DFT results

Crystal & Symmetry & System & Theory & Remark & Result \\
\hline
Ba7Rh2Bi & Cmc21 & (110) surface & RPBE & relaxed again to a volume 11% larger than its try's & adsorption energy of N by RPBE -0.43 eV \\
O3SnZr & R-3 & - & DFT-r2SCAN & - & shear modulus 20 GPa; Young's modulus 48 GPa \\
Ba16Cu7HfO48Te7Th & Amm2 & - & r²SCAN+U & - & bulk modulus 117 GPa \\
FO15Pt7Rh & R3 & - & B3LYP & - & volume 10.2 Å³/atom \\
Ge31Se24TcTe8 & R3m & - & r²SCAN+rVV10 & - & density 5.65 g/cm³; cohesive energy 3.50 eV/atom \\
GeSr4Te2 & Cc & neutral point defect V_Te & r²SCAN+rVV10 & - & change of the net moment by a vacancy 0.00 μB \\
NiSiF6 & R-3 & (01-12) surface & r²SCAN+U+rVV10 & - & ionization energy 9.79 eV \\
Yb2ScTaO6 & P21/c & - & r²SCANh & - & net moment 0.00 μB/atom \\
Bi23GdS6Se29Te & Cm & - & r²SCAN+rVV10 & - & shear modulus 16 GPa; Young's modulus 41 GPa \\
B16Bi7O48Sc8Tl & R-3 & - & r²SCANh & - & calculated band gap with spin-orbit coupling 3.42 eV; density 5.47 g/cm³; energy above competing phases 1 meV/atom \\
AlMgNaTe4Zn & I-4 & - & DFT-HSE06 & - & calculated least direct gap 2.56 eV; calculated band gap with spin-orbit coupling 2.29 eV \\
Cd2SeS & R-3m & - & r²SCAN+rVV10 & - & shear modulus 38 GPa; Young's modulus 98 GPa \\
ThPd3 & P63/mmc & (0001) surface & the study of adsorption in the RPA (on RPBE's orbitals and structures) & - & energy of CO on one atom less that at its best other site, in the RPA 0.03 eV \\
stannic sulfide & R-3m & - & HSE06+D3 & - & net moment 0.00 μB/atom \\
Al2MgN4Sn & Pc & - & DFT-r2SCAN & - & shear modulus 96 GPa; Young's modulus 243 GPa \\
B2O6S(110) surface & I4/m & - & r²SCAN+rVV10 & - & surface energy 0.24 J/m2 \\
Cl2O3Si2 & R-3 & temperature: 300, carriers: electrons, doping: 19 & phonons at Γ and the response to a field (r²SCAN+rVV10) & - & static permittivity, as AMSET was given it 3.5; polar phonon's effective energy 67 meV \\
La4Ni3Ir & Pmm2 & - & DFT-r2SCAN & - & mean surface energy of the equilibrium shape 0.84 J/m²; share of the equilibrium shape on its main form of face 34 %; flatness of the equilibrium shape 1.39; elongation of the equilibrium shape 1.04; sphericity of the equilibrium shape 0.90; formation energy of a 5 nm particle -0.243 eV per atom \\
BaIrO5 & P-1 & - & r²SCAN+rVV10 & - & largest atomic moment 0.24 μB; magnetisation 0.00 T; lead of parallel spins over the best other order -26 meV per magnetic atom \\
Al6CaY2 & I41/amd & compare: mixture & PBEsol against the same mixture relaxed again & - & energy in PBEsol above the mixture of its competing phases 11 meV per atom \\
ThMg35B72 & P6/mmm & - & DFT-r2SCAN & - & volume 9.7 Å³/atom \\
CrN33O15Zr31 & P1 & neutral point defect V_N, N-rich & DFT-r2SCAN & - & defect formation energy 0.59 eV \\
strontium metaborate(001) surface & Pbcn & - & DFT-r2SCAN & - & surface energy 0.38 J/m2 \\
AsNdOZn & R-3m & - & DFT-r2SCAN & - & volume 18.8 Å³/atom \\
C5MoScW2Zr & Pm & - & DFT-r2SCAN & - & lowest plasma frequency of any direction 1.32 eV; highest plasma frequency of any direction 3.59 eV; plasma frequency along a 3.54 eV; plasma frequency along b 3.59 eV; plasma frequency along c 1.32 eV; root-mean-square Fermi velocity 3.20 10⁵ m/s \\
F36Ga8GdIn3 & P321 & - & DFT-r2SCAN & - & volume 12.8 Å³/atom \\
Ag24F48GdRh7 & P-1 & - & DFT-r2SCAN & the magnetic order is undecided & net moment 0.09 μB/atom \\
Pd3RhSnTe & Pmn21 & - & r²SCAN+rVV10 & - & bulk modulus 130 GPa \\
BaLiPd(103) surface & Pnma & - & DFT-r2SCAN & - & work function 2.57 eV \\
Au2HfIr2Sc2 & I4/mmm & - & DFT-r2SCAN & - & density 14.14 g/cm³; cohesive energy 6.01 eV/atom; states at Fermi level 0.365 per eV per atom \\
Zr6SiBr12 & R-3 & (0001) surface & r²SCAN+rVV10 & - & surface energy 0.28 J/m2 \\
BeCN2 & I-4m2 & point defect Li_Be & the study of a defect (r²SCAN, along one configuration coordinate) & - & defect's Huang-Rhys factor 4.4; room-temperature width of the acceptor's emission band 0.57 eV \\